Simulation summary

formula; case; method; remark; result
single gas-phase pair of neutral C and Ga atoms; lowest potential curve found, separated-atom asymptote set to zero; scalar-relativistic CCSD(T); not checked against measurements; "potential energy of interaction with the atoms 1.5 Å apart 0.178 eV; potential energy of interaction with the atoms 1.6 Å apart -1.350 eV"
*Si2H6 → *SiH3SiH2 + *H on (CH3)3CN*-precovered Mo(110), 1.7 (CH3)3CN* nm⁻²; lateral cell area: 1.75 nm²; harmonic transition-state theory on optB88-vdW//rev-vdW-DF2; "the same calculation in rev-vdW-DF2 missed its lab check on clean surfaces' barriers; the saddle is mainly another motion than the bond's breaking"; "base-10 logarithm of the per-site reverse rate constant in s⁻¹ at 300 °C and unit coverages -11.7; log10(reaction probability per collision from the gas) at 300 °C, site blocking by the layer ignored -0.8"
CH3NC(CH3)NCH* dissociation to CH3NC(CH3)NC* + H* on the CoSi(100) surface exposing both Co and Si; -; optB88-vdW//rev-vdW-DF2; "the same calculation in rev-vdW-DF2 missed its lab check; the saddle has no imaginary mode on a rigid slab; a much lower path may exist"; activation energy from the adsorbed reactant 1.16 eV
bare Co(0001) surface; "surface Co atom (bonded to 9 Co, and to Mo of the adsorbate; 0.1 Å below the adsorbate-free surface's top heavy atom) beside intact adsorbed MoO2Cl2, coverage = 1.19/nm2"; PBEsol ΔSCF on r2SCAN+rVV10 geometries; "its lab check passed, but had no case like this; partly dissociated, with a bond stretched by over 18%; at best metastable, as a reacted form is lower; about the mean of a spin-split line"; Co 2p3/2 core-level shift with respect to the substrate line -0.03 eV
reaction Co(iPr-dad)2* → Co(iPr-dad)* + iPr-dad* on Al/Co-terminated CoAl(110); iPr-dad: 1,4-diisopropyl-1,4-diazabutadiene; r2SCAN+rVV10//rev-vdW-DF2; "the same calculation in rev-vdW-DF2 missed its lab check; the energy of spin polarization is rev-vdW-DF2's; may be off by tenths of an eV, from the treatment of spin; may be too high, as its change with spin is borrowed; DFT didn't follow the whole path; the slab's lower magnetic state isn't used"; activation energy from the adsorbed reactant 0.96 eV
sinoite (disilicon dinitride oxide); O-on-N antisite (O_N), most stable configuration of each charge state; HSE06; not checked against measurements; "ΔE_form at ε_vol = -1.5% (hydrostatic), q = +1, E_F at VBM -67 meV; ΔE_form at ε_vol = +1.5% (hydrostatic), q = +1, E_F at VBM 58 meV; E_form(ε_biax = -2%) − E_form(ε_biax = 0), (001) plane, q = +1, E_F = E_V -167 meV; E_form(ε_biax = +2%) − E_form(ε_biax = 0), (001) plane, q = +1, E_F = E_V 95 meV; strain-induced shift in formation energy for charge state q = +1 with E_F at the valence band maximum, uniaxial stress along [100], ε = -1% -28 meV; strain-induced shift in formation energy for charge state q = +1 with E_F at the valence band maximum, uniaxial stress along [100], ε = +1% 28 meV"
uncharged aqueous species [AlF2(OH)(H2O)3]; octahedrally coordinated, singlet spin state; ωB97M-V/SMD//B3LYP-D4 with no outer waters; -; "intrinsic atomic orbital partial charge on aluminum 1.51 e; average IAO charge per F ligand -0.70 e; q_IAO(OH ligand) -0.65 e; average net charge per water ligand from IAO population analysis 0.18 e; maximum hydrogen IAO charge 0.440 e"
reactant complex of the gas-phase protolysis Pt(CH3)2(cod) + HCl → Pt(CH3)(cod)Cl + CH4; "singlet; cod: 1,5-cyclooctadiene"; ωB97X-D3(BJ); -; "Pt-C internuclear distance for the bond broken in going from reactants to products 2.06 Å; Pt-C Mayer bond order (bond broken by the reaction) 0.97; H-Cl internuclear distance for the bond broken in going from reactants to products 1.31 Å; H-Cl Mayer bond order (bond broken by the reaction) 0.82; distance between the Pt and Cl atoms that become bonded in the reaction 3.55 Å; platinum-chlorine bond order from Mayer analysis for the bond that the reaction forms 0.11"
rutile TiO2 with 1 Ti replaced by In and 1 by P in a supercell of 8 formula units; lowest-energy configuration found, relaxed to zero stress, space group Cm, parent rutile axes with a ≤ b; PBEsol; the same calculation in PBEsol on the r2SCAN+rVV10 structure missed its lab check; "ion-clamped dielectric constant in the a direction 5.92; optical dielectric constant along the b axis 5.92; electronic (ion-clamped) permittivity along c 7.28"
bare Pnma-NiSi(010) (shortest cell edge along b); C atom (bonded to H and 2 C, and to Si of the surface) of intact adsorbed Pt(MeCp)Me3, coverage = 0.89/nm2; r2SCAN+rVV10; "the thin slab distorts; the surface is metastable, as it has a lower form; partly dissociated, with a bond stretched by over 18%; at best metastable, as a reacted form is lower"; "C–H bond length 1.10 Å; d_min(C–C) 1.46 Å; longest C-C bond distance 1.49 Å; r(C_ads–Si_surf) 1.97 Å; height h above the top non-H atom of the adsorbate-free slab 1.9 Å"
gaseous SnMe3(OMe); name: methoxotrimethyltin; ωB97X-D3(BJ); -; "Sn Hirshfeld charge 0.59 e; net charge on each methyl ligand from Hirshfeld population analysis -0.11 e; Hirshfeld (stockholder) charge of coordinated methoxide -0.28 e"
4H-silicon carbide; S–O defect pair (S_C–O_i), 4H polytype, charge 0, Cs symmetry, local vibrational mode: the highest of 2; r2SCAN; "the structure may be metastable in r2SCAN; may lie within the host's longitudinal optical band"; ν_harm(¹⁸O) − ν_harm(¹⁶O) for isotopic substitution of the defect O -14.2 1/cm